Computed values

r2SCAN+rVV10 run on Fm-3m Pd(111) on P4/mbm Hf3Ge2(110) finished: work of separation = 4.84 J/m², shortest distance across = 2.31 Å, contact potential = 0.854 eV
HSE06 with r2SCAN's spin-orbit shift run on CaFI on WSi2N4 finished: computed lower sheet's gap = 2.73 eV, computed upper sheet's gap = 5.25 eV
r2SCAN+rVV10 run on Ti3AlN(100) [Pm-3m]/HfO2(001) [P42/nmc] (remark: this method failed a lab check: work of separation) finished: work of separation = 2.01 J/m²
DFT (r2SCAN) run on Os/GaAs(001) stack finished: interface energy = 2.04 J/m²
r2SCAN+rVV10 run on BaNb7O9(001) [P4/mmm]/Au(100) [Fm-3m] finished: work of separation = 1.39 J/m², shortest distance across = 2.79 Å, contact potential = -2.38 eV
r2SCAN+rVV10 run on Fm-3m Ag(110) on I-42d CuGaSe2(110) finished: shortest distance across = 2.57 Å, interface dipole = -0.642 eV
r2SCAN+rVV10 run on InTe(100) [Fm-3m]/AlInP2(100) [P-4m2] [zincblende (110)] (remark: this method failed a lab check: work of separation) finished: work of separation = 0.561 J/m²
r2SCAN+rVV10 run on KErS2(0001) [R-3m]/MgGeN2(100) [Pna21] finished: work of separation = 0.352 J/m², shortest distance across = 2.96 Å, interface dipole = -2.30 eV
DFT (r2SCAN) run on Ir impurity in Cu at T = 800 K finished: free energy of segregation to grain boundaries = -0.123 eV, segregation energy at the deepest site = -0.261 eV, volume added per dissolved atom = 3.79 Å³
r2SCAN+rVV10 run on CaF2(111) [Fm-3m]/CaO(100) [Fm-3m] finished: work of separation = 0.704 J/m², shortest distance across = 2.32 Å, interface dipole = 0.578 eV
r2SCAN+rVV10 with HSE06 band edges run on GeO2(10-10) [P3121] on top of Ca2SnO4(010) [Pbam] finished: valence offset (film less substrate) = -0.956 eV, conduction offset (film less substrate) = 0.00162 eV
r2SCAN+rVV10 run on Ru(0001)/M′-fergusonite-structured YTaO4(−111) interface (remark: this method failed a lab check: a work of adhesion's change between two substrates) finished: work of separation = 1.25 J/m², work of adhesion (at most twice the metal's surface energy) = 1.25 J/m², contact angle = 128 degrees
r2SCAN+rVV10 with HSE06 band edges run on P6/mmm TiB2(0001) on I41/a CaMoO4(001), fit 2 (remark: this method failed a lab check: a barrier's change between two metals on one substrate) finished: electron barrier = 0.520 eV, hole barrier = 4.30 eV
r2SCAN+rVV10 run on CaZrO3(010) [Pnma]/Si(110) [Fd-3m] finished: work of separation = 1.62 J/m², shortest distance across = 1.73 Å, interface dipole = -2.13 eV
r2SCAN+rVV10 run on monolayer PtSe2 on Al(100) finished: unrelaxed work of separation = 0.576 J/m², spacing = 2.55 Å, work function of the contact = 4.41 eV, change of vacuum level on adding the sheet = 0.517 eV
HSE06 + spin-orbit coupling run on Si1−xGex (x = 0.90625)/HgxZn1−xS (x = 0.3125) on a (110) GaAs substrate finished: hole barrier from the first layer into the second = 1.60 eV, computed first layer's gap = 0.745 eV, computed second layer's gap = 1.91 eV
r2SCAN+rVV10 with HSE06 band edges run on Fm-3m ZrO2(111) on P-3m1 SnS2(0001) finished: valence offset (film less substrate) = 0.123 eV, conduction offset (film less substrate) = 2.84 eV
r2SCAN+rVV10 run on Nd2O2Se(01-11) [P-3m1]/Si(100) [Fd-3m] finished: shortest distance across = 1.71 Å, interface dipole = -1.74 eV
r2SCAN+rVV10 run on Rh(001)/Ca-terminated orthorhombic perovskite-structured CaZrO3(010) interface (remark: this method failed a lab check: a work of adhesion's change between two substrates) finished: work of separation = 1.38 J/m², work of adhesion (at most twice the metal's surface energy) = 1.38 J/m², contact angle = 124 degrees
r2SCAN+rVV10 with HSE06 band edges run on Zn3P2(100) [P42/nmc] contacted by ScAs(100) [Fm-3m], fit 2 (remark: this method failed a lab check: a barrier's change between two metals on one substrate) finished: electron barrier = 0.976 eV, hole barrier = 0.195 eV
r2SCAN+rVV10 with HSE06 band edges run on In(101)/scheelite-structured LiYF4(101) interface finished: electron barrier = 3.59 eV
HSE06 + spin-orbit coupling run on ZnxCd1−xSe (x = 0.5625)/Zn0.4375Cd0.3125Mg0.25S0.125Se0.875 on a (001) Zn0.625Cd0.375Se substrate finished: electron barrier from the first layer into the second = 0.205 eV, hole barrier from the first layer into the second = 0.271 eV, computed first layer's gap = 1.80 eV, computed second layer's gap = 2.27 eV
r2SCAN+rVV10 run on Pb(110) [Fm-3m]/NiO(100) [Fm-3m] (remark: this method failed a lab check: work of separation) finished: work of separation = 0.761 J/m²
r2SCAN+rVV10 run on Sn(100) [I41/amd]/Hf(10-11) [P63/mmc] finished: work of separation = 3.09 J/m², shortest distance across = 2.98 Å, contact potential = 0.146 eV
r2SCAN+rVV10 with HSE06 band edges run on Si(100) [Fd-3m] on top of BeO2H2(011) [P212121] finished: valence offset (film less substrate) = 4.45 eV, conduction offset (film less substrate) = -2.04 eV
r2SCAN+rVV10 with HSE06 band edges run on AgCuS(010) [Cmcm] on top of AlInP2(100) [P-4m2] [zincblende (110)], fit 3 finished: valence offset (film less substrate) = 0.805 eV, conduction offset (film less substrate) = -0.253 eV
r2SCAN+rVV10 run on Pd(111) [Fm-3m]/Al5C3N(0001) [P63/mmc] (remark: this method failed a lab check: work of separation) finished: work of separation = 2.17 J/m²
r2SCAN+rVV10 with HSE06 band edges run on Li2O(111) [Fm-3m] contacted by CoSi2(111) [Fm-3m] (remark: this method failed a lab check: a barrier's change between two metals on one substrate) finished: electron barrier = 5.45 eV, hole barrier = 1.22 eV
r2SCAN+D4 run on skippenite (Bi2TeSe2) in R-3m finished: bulk modulus = 31 GPa
r2SCAN+rVV10 with HSE06 band edges run on NaInSe2(10-14) [R-3m] contacted by PdAs2(110) [Pa-3] (remark: this method failed a lab check: a barrier's change between two metals on one substrate) finished: electron barrier = 0.192 eV, hole barrier = 1.59 eV
r2SCAN+rVV10 with HSE06 band edges run on vertical ZrS2/MoSeTe heterostructure of monolayers (remark: unreliable, as it has next to no gap) finished: electron barrier from the lower sheet into the upper = -1.22 eV
r2SCAN+rVV10 run on P21/m NbSe3(001) on Fd-3m Gd2Ti2O7(110) finished: shortest distance across = 1.97 Å, interface dipole = 1.56 eV